We ran DFT-PBEsol on lanthanum chromium molybdenum oxide (La<sub>2</sub>CrMoO<sub>8</sub>) (C2) and found that its cell volume per atom is 13.3 Å3/atom.
We ran WC on NbVRu (Cm) and found that its DOS near E<sub>F</sub> (about ±0.4 eV) is 0.921 states/eV per atom.
When Zr<sub>3</sub>Te<sub>3</sub>SSe<sub>2</sub> (Cm) is calculated with DFT (LDA), the formation enthalpy is -1.22 eV per atom.
We ran hybrid DFT (HSE06) on intermetallic AgCu<sub>2</sub>AuSn<sub>2</sub> (I4mm) (+3.6% shear strain between [110] and [001]) and found that its calculated VBM–CBM gap is 0.00 eV.
We ran DFT (r2SCAN) on intermetallic CoPdSn<sub>2</sub> (P-3m1) and found that its DOS near E<sub>F</sub> (about ±0.2 eV) is 0.536 states/eV per atom, its ⟨v<sub>F</sub>⟩ is 6.493 10⁵ m/s, its direction-averaged Drude plasma frequency is 6.135 eV, its ħω_p,ab is 6.969 eV, its ħω_p,c is 3.975 eV and its orientation-averaged ρλ product is 9.459 10⁻¹⁶ Ω m².
When Cd<sub>5</sub>S<sub>4</sub>Te (I-4) is calculated with DFT (r2SCAN), the crystallographic density D<sub>x</sub> is 5.011 g cm⁻³, the mean NN distance is 2.575 Å, the unit-cell parameter a is 9.493 Å, the unit-cell edge length c is 6.015 Å and the ⟨d<sub>NN</sub>⟩ (Cd site, 4-fold coordination) is 2.606 Å.
When intermetallic Co<sub>6</sub>ZnGaPb<sub>4</sub> (P6/mmm) is calculated with AM05, the DOS near E<sub>F</sub> (about ±0.4 eV) is 1.200 states/eV per atom, the spin polarization near E<sub>F</sub> is -50.09 % and the max. atomic spin moment m<sub>s</sub> is 0.890 Bohr magnetons.
We ran hybrid DFT (HSE06) on SrAg2Ga (R-3m) (+0.8% uniaxial strain along [1-100]) and found that its DOS near E<sub>F</sub> (about ±0.2 eV) is 0.457 states/eV per atom, its ⟨v<sub>F</sub>⟩ is 7.248 10⁵ m/s, its energy relative to the unstrained structure is 0.610 meV atom⁻¹ and its uniaxial tensile stress (negative in compression) is 0.867 GPa.